DFT results

At the HSE06@PBE level, the (010) surface of monoclinic HfO2 (P21/c) (7.8 Å film) shows an electron affinity of 1.63 eV. In the lab, HfO2 (phase not stated) shows an electron affinity of 2.5 eV.
At the HSE06@PBE level, a (0 0 1)-oriented surface of indium monochloride (Cmcm) (9.0 Å thick film) shows an electron affinity of 3.12 eV.
According to DFT-PBEsol, a (0 1 0)-oriented surface of In$_6$P$_3$Sb$_2$As (Cm) (19.5 Å thick film) has an electron affinity of 4.36 eV.
At the DFT-PBE level, a (0 0 1)-oriented surface of caesium triiodide (Pnma) (10.5 Å thick film) shows an electron affinity of 4.12 eV.
According to DFT (LDA), a (11$\bar{2}$0)-oriented surface of cadmium germanium diphosphide (R3m) (8.0 Å thick film) has an electron affinity of 4.84 eV. Experiment gives CdGeP2 (chalcopyrite, I-42d) an electron affinity of 3.98 eV.
At the PBE+D3(BJ) level, a (110)-oriented film of indium monoarsenide (slab thickness of about 11 Å) shows an electron affinity of 4.15 eV.
According to DFT-PBE, a (11$\bar{2}$0)-oriented surface of ordered InP$_{0.5}$As$_{0.5}$ (R3m) (6.4 Å thick film) has an electron affinity of 4.42 eV.
According to DFT-PBEsol, a (1 1 0)-oriented surface of chalcopyrite AGS (I$\bar{4}$2d) (8.2 Å thick film) has an electron affinity of 4.26 eV.